DFT results

La2Pt8NiPd in P-6m2; DFT-r2SCAN; ρ: 15.24 g/cm3; mean nearest-neighbour (NN) spacing: 2.716 angstrom; lattice parameter a: 5.396 angstrom; c: 8.657 angstrom; Ni–neighbour distance averaged over the 6 closest atoms: 2.616 angstrom; Pd–neighbour distance averaged over the 6 closest atoms: 2.633 angstrom
InGa5AlSb7 in Cm, close pair; DFT-r2SCAN; energy of the pair relative to the two isolated defects: -0.022 eV
Pd2PtZn2O8 in C2/m; DFT-r2SCAN; Pd–neighbour distance averaged over the 6 closest atoms: 2.005 angstrom; Pt–neighbour distance averaged over the 6 closest atoms: 2.026 angstrom
Cs2AuH5 in I4mm; DFT-PBEsol; stiffness matrix element C13: 8.97 GPa; stiffness matrix element C33: 18.46 GPa; stiffness matrix element C44: 5.25 GPa; Poisson's ratio (Hill): 0.311; longitudinal wave velocity of the polycrystalline aggregate: 2.055 km/s; aggregate shear-wave velocity V_S: 1.076 km/s
Eu2H3Cl in P-3m1, neutral europium vacancy defect (VEu), simulation box of 24 atoms; DFT-PBEsol; average outward displacement of the defect's nearest neighbors: 0.164 angstrom; maximum displacement of a host atom from its unrelaxed position: 0.229 angstrom
BeZn3Te4 in I-42m, arsenic at the tellurium position (AsTe), 1-in-16 replacement; DFT-r2SCAN; ΔE_sub: 1.29 eV
LiScPdSn in F-43m, neutral tin vacancy defect (VSn), simulation box of 32 atoms; DFT-HSE06; theoretical energy gap between occupied and unoccupied states: 0.000 eV
DyAgTe2(001) slab in P-42_1m, 4.7 Å thick; DFT-r2SCAN (remark: doubtful: the cell isn't fully relaxed); magnetic moment per atom: 1.24 μ_B/atom